DFT results

rhombohedral Al4IrCo2 in R-3m, no. 166 by DFT-LDA => enthalpy of formation -0.65 eV per atom
orthorhombic CdAg2GeSe2Te2 in Fmm2, no. 42 by AM05 (remark: doubtful: it includes the strain energy of another functional's geometry) => enthalpy of formation -0.19 eV per atom
hexagonal AlCoMg2 in P6_3/mmc, no. 194 by DFT (PBEsol) => enthalpy of formation -0.06 eV per atom
Mn3Fe2Co in Pm by PET-OMat-S (machine-learned potential) => enthalpy of formation 0.07 eV per atom
triclinic Sn2Ba7Li2P12O40 in P-1, no. 2 by DFT (PBEsol) => enthalpy of formation -2.59 eV per atom
trigonal Hg2MgTe3 in P-3m1, no. 164 by DFT (PBEsol) => enthalpy of formation -0.27 eV per atom
Ti3Mo in Immm by LAK (remark: doubtful: it includes the strain energy of another functional's geometry) => enthalpy of formation -0.02 eV per atom
monoclinic NiRh6Mg in C2/m, no. 12 by PET-OMat-S (machine-learned potential) => enthalpy of formation -0.09 eV per atom
trigonal Fe4WTa in P-3m1, no. 164 by DFT (PBEsol) (remark: doubtful) => enthalpy of formation -0.17 eV per atom
tetragonal PdNb in P4/nmm, no. 129 by PET-MAD-S 1.6 (machine-learned potential) => enthalpy of formation -0.34 eV per atom
trigonal PtSn2VSe8 in P3m1, no. 156 by rVV10 => enthalpy of formation -0.36 eV per atom
rhombohedral AuCd6 in R-3, no. 148 by HSE06 hybrid DFT => enthalpy of formation -0.06 eV per atom
tetragonal Al2Ru12Ge in I4/m, no. 87 by DFT (PBEsol) => enthalpy of formation -0.03 eV per atom
monoclinic NbInO4 in C2/c, no. 15 by r2SCAN meta-GGA => enthalpy of formation -2.49 eV per atom
hexagonal Ti3Te4 in P6_3/m, no. 176 by r2SCAN meta-GGA => enthalpy of formation -0.86 eV per atom
Rb2Au6SnGe in R3m by DFT-LDA (remark: doubtful: it includes the strain energy of another functional's geometry) => enthalpy of formation -0.15 eV per atom